Calculated properties

With r²SCAN+rVV10 with HSE06 band edges + a polaron self-interaction correction, we obtain for the Sc_Mg defect in ordered Mg0.75Cd0.25Te [P-43m, No. 215] (an ordered alloy) (remark: such peaks were too low in GaN; this method missed its lab check on levels) a PL peak position for radiative hole capture by the 0 charge state of 1.69 eV.
Calculations on the Rh_Hf defect in HfO2 [P42/nmc, No. 137] with r²SCAN with HSE06 band edges (remark: such peaks were too low in GaN) yield an emission peak energy for radiative electron capture in charge state 0 of 2.82 eV.
With r²SCAN with HSE06 band edges, we obtain for the Ru_Ba defect in rhombohedral BaTiO3 (remark: such peaks were too low in GaN) a PL peak position for radiative hole capture by the +1 charge state of 1.07 eV.
Calculations on the Rh_Ga defect in cubic GaSb with r²SCAN+rVV10 with HSE06 band edges (remark: an unsure finite-size correction; a lower state may be missing; such peaks were too low in GaN) yield a PL peak position for radiative hole capture by the -1 charge state of 0.47 eV.
With r²SCAN+rVV10 with HSE06 band edges, we obtain for the C_i defect in galena (PbS) [Fm-3m, No. 225] (remark: a lower state may be missing; such peaks were too low in GaN; this method missed its lab check on levels) an emission peak energy for radiative electron capture in charge state +1 of 0.37 eV.
Calculations on Sr on Ga's site in GaAl3P4 [P-43m] (an ordered alloy) with r²SCAN with HSE06 band edges (remark: such peaks were too low in GaN; this method missed its lab check on levels) yield an emission peak energy for radiative electron capture in charge state 0 of 1.29 eV.
With r²SCAN with HSE06 band edges, we obtain for W on Zn's site in Zn4SeS3 [P-43m] (an ordered alloy) (remark: such peaks were too low in GaN) a PL peak position for radiative hole capture by the +1 charge state of 1.01 eV.
Calculations on the Zr_Zn defect in zincblende ZnS [F-43m, No. 216] with r²SCAN with HSE06 band edges (remark: such peaks were too low in GaN) yield a PL peak position for radiative hole capture by the +1 charge state of 1.38 eV.
With r²SCAN with HSE06 band edges, we obtain for Pt on Pb's site in Pb2ZrTiO6 [R3m] (on the 3a site with 9 O neighbours at a mean 2.77 Å) (remark: such peaks were too low in GaN) an emission peak energy for radiative electron capture in charge state +2 of 2.41 eV.
With r²SCAN+rVV10 with HSE06 band edges, we obtain for the Ni_i defect in ordered AlSb0.5As0.5 [P-4m2, No. 115] (an ordered alloy) (remark: a lower state may be missing; such peaks were too low in GaN) an emission peak energy for radiative electron capture in charge state +1 of 0.88 eV.
With r²SCAN with HSE06 band edges, we obtain for Er on Be's site in wurtzite BeO [P63mc] (remark: the carriers may be the host's own; such peaks were too low in GaN; this method missed its lab check on levels) a PL peak position for radiative hole capture by the 0 charge state of 6.79 eV.
Calculations on vanadium (V, which isn't a vacancy) on Al's site in alpha-AlF3 [R-3c] with r²SCAN with HSE06 band edges (remark: such peaks were too low in GaN; this method missed its lab check on levels) yield an emission peak energy for radiative electron capture in charge state +1 of 5.21 eV.
Calculations on the Cd_B defect in Al7BN8 [Cm, No. 8] (an ordered alloy) with r²SCAN with HSE06 band edges (remark: such peaks were too low in GaN; this method missed its lab check on levels) yield an emission peak energy for radiative electron capture in charge state 0 of 3.62 eV.
With r²SCAN with HSE06 band edges, we obtain for the Cr_i defect in ordered Ga0.75Al0.25P [P-43m, No. 215] (an ordered alloy) (remark: a lower state may be missing; a charge may not be stable; such peaks were too low in GaN) an emission peak energy for radiative electron capture in charge state +2 of 2.00 eV.
With r²SCAN with HSE06 band edges, we obtain for the Br_P defect in ordered In0.25Al0.75P [P-43m, No. 215] (an ordered alloy) (remark: such peaks were too low in GaN) a PL peak position for radiative hole capture by the 0 charge state of 0.72 eV.
With r²SCAN with HSE06 band edges, we obtain for Co on Zr's site in ZrO2 [P42/nmc] (remark: such peaks were too low in GaN; this method missed its lab check on levels) an emission peak energy for radiative electron capture in charge state -1 of 2.24 eV.
With r²SCAN with HSE06 band edges, we obtain for Ru on Sn's site in Zn2SnO4 [P4122] (remark: such peaks were too low in GaN) a PL peak position for radiative hole capture by the 0 charge state of 1.39 eV.
With r²SCAN with HSE06 band edges, we obtain for the Re_Zr defect in ordered Hf0.5Zr0.5O2 [Cmmm, No. 65] (remark: such peaks were too low in GaN) an emission peak energy for radiative electron capture in charge state +1 of 1.88 eV.
Calculations on the Ir_Al defect in ordered In0.25Al0.75As [P-43m, No. 215] (an ordered alloy) with r²SCAN with HSE06 band edges (remark: such peaks were too low in GaN) yield an emission peak energy for radiative electron capture in charge state +1 of 1.25 eV.
With r²SCAN with HSE06 band edges, we obtain for the Nb_Al defect in ordered Ga0.125Al0.875N [Cm, No. 8] (an ordered alloy, on the 4b site with 4 N neighbours at a mean 1.89 Å) (remark: such peaks were too low in GaN) a PL peak position for radiative hole capture by the +1 charge state of 2.08 eV.
Calculations on the N_i defect in ordered Mg0.125Zn0.875Se [F-43m, No. 216] (an ordered alloy) with r²SCAN with HSE06 band edges (remark: a lower state may be missing; such peaks were too low in GaN) yield a PL peak position for radiative hole capture by the -1 charge state of 0.91 eV.
With r²SCAN+rVV10 with HSE06 band edges, we obtain for the Cu_Ge defect in ordered GeSe0.25S0.75 [P-1, No. 2] (an ordered alloy, on the 2i site with 2 S + 1 Se neighbours at a mean 2.48 Å) (remark: such peaks were too low in GaN; this method missed its lab check on levels) a PL peak position for radiative hole capture by the -3 charge state of 0.83 eV.